Calculated properties

According to PET-OMat-S (machine-learned potential), Ca3AsSb (space group Pm-3m) (+1.2% uniaxial strain along [110]) (remark: without LO-TO splitting) has a highest phonon wavenumber at q = 0 (without LO–TO splitting) of 303 1/cm. According to DFT-LDA, rutile-type silicon dioxide has an electron effective mass of 0.44 m_0. As measured, SiO2 (amorphous) has an electron mass of 0.5 m_e (film, tunnelling effective mass, thermally grown thin oxide, Fowler-Nordheim tunnelling). According to HSE06@PBE, Cd2 Hg1 S2 Se1 (space group P3m1, no. 156) has a calculated E_gap of 0.91 eV. According to GGA-PBEsol, phenacite-type germanium(IV) nitride ((0001) plane strained biaxially by -0.5%) has a calculated smallest direct gap of 2.188 eV. According to PET-OMat-S (machine-learned potential), Mo1 S4 Zr1 (space group Cmmm, no. 65) has a cell volume per atom of 21.2 Å³/atom. At the r²SCAN level, L12 MnPd3 shows a magnetization M of 1.22 μB per atom. At the r²SCAN level, Al3 C5 Hf3 (space group P6_3/mmc, no. 194) shows a cell volume per atom of 11.9 Å³/atom. At the GGA-PBEsol level, ordered Cd0.5Zn0.5Se (space group R3m, no. 160) (+3% biaxial strain in (0001), no Poisson relaxation) shows a min. optical phonon freq. at Γ (imag. as negative) of 44.78 1/cm. According to PET-MAD-S 1.6+D3(BJ) (machine-learned potential), Au1 O7 Sb1 V2 (space group C2, no. 5) has a bulk modulus of 36 GPa. According to GGA-PBE, a sheet of Cl4 Cr3 In1 O4 (biaxial strain ε_∥ = -0.75%) has a maximum local spin moment of 3.092 μ_B. According to SCAN, Pb2SiGe3 (space group P3m1) (+3% biaxial strain in the (0001) plane) has a density of states within about 0.2 eV of the Fermi energy of 0.170 states/eV per atom. According to r²SCAN, Ir1 Mn6 N2 Ni1 (space group P4/mmm, no. 123) has a formation enthalpy of 0.12 eV/atom. According to GGA-PBE, Ta1 Ti1 (space group P4/mmm, no. 123) has a calculated density of 10.59 g/cm³, a mean nearest-neighbor separation of 2.798 angstrom, an a of 2.798 angstrom, a unit-cell parameter c of 4.586 angstrom and an average nearest-neighbor distance at the 12-coordinate Ti site of 2.951 angstrom. According to r²SCAN, N2 Nb1 V1 (space group Pmm2, no. 25) (remark: without LO-TO splitting) has a highest phonon wavenumber at q = 0 (without LO–TO splitting) of 628 1/cm. According to GGA-PBE, ordered RbSr0.5Ca0.5Br3 (space group P2_1/c, no. 14) has an electron effective mass of 0.36 m_0. According to LAK, Al2 N1 V3 (space group P4_132, no. 213) ((001) plane strained biaxially by +3%) has a density of states within about 0.4 eV of the Fermi energy of 0.560 states/eV per atom. According to revTPSS, Cu1 Mg1 O2 (space group P4mm, no. 99) (keeping the MgSnO2 lattice) has a calculated E_gap of 0.00 eV. At the r²SCAN level, AlSb (space group F-43m) shows a calculated E_gap of 1.49 eV. When it is measured, the band gap is 1.6 eV (300 K). According to DFT-LDA, ordered TiSi0.5Ge0.5 (space group Pmmm, no. 47) (ε = -3% along [001], all other strain components zero) has a density of states within about 0.2 eV of the Fermi energy of 0.553 states/eV per atom, an E(ε) − E(0) of 5.930 meV/atom and a uniaxial stress σ (positive in tension) of -4.333 GPa. At the r²SCAN level, cubic germanium monotelluride shows a calculated density of 6.251 g/cm³, a mean nearest-neighbor separation of 2.985 angstrom, an a of 5.970 angstrom and an average nearest-neighbor distance at the 6-coordinate Te site of 2.985 angstrom. Experiment gives it a density of 6.16 g/cm³ (cubic, 298 K) and a = 5.996 Å (rock salt). At the r²SCAN level, Pb3 Ru4 Si1 (space group R3, no. 146) shows a calculated density of 12.36 g/cm³, a mean nearest-neighbor separation of 2.512 angstrom, an a of 7.523 angstrom, a unit-cell parameter c of 8.668 angstrom and an average nearest-neighbor distance at the 13-coordinate Pb site of 3.025 angstrom. At the DFT-LDA level, Br1 N1 Ni2 (space group P3m1, no. 156) shows a formation enthalpy of 0.02 eV/atom. At the DFT-LDA level, Cd1 Sn1 Te2 (space group R-3m, no. 166) (under 3 GPa) shows a density of states within about 0.2 eV of the Fermi energy of 0.291 states/eV per atom and a mean magnitude of the group velocity on the Fermi surface of 7.153 10⁵ m/s. According to rVV10, B1 Mn1 N2 (space group P-6m2, no. 187) has an electronic density of states at the Fermi level N(E_F) of 0.175 states/eV per atom and a mean magnitude of the group velocity on the Fermi surface of 0.799 10⁵ m/s.